Simulation summary

r2SCAN predicts that monoclinic niobium oxide (Nb6O13) (C2/m) has a net spin moment of 0.00 μ_B/atom.
r²SCANh gives orthorhombic CaGa2Se2S2 (Cccm) a net spin moment of 0.00 μ_B/atom.
r2SCAN gives orthorhombic lanthanum yttrium oxide a net spin moment of 0.00 μ_B/atom.
r2SCAN predicts that hexagonal CsNi3Sc12Ge3Te12 (P-62m) has a net spin moment of 0.00 μ_B/atom.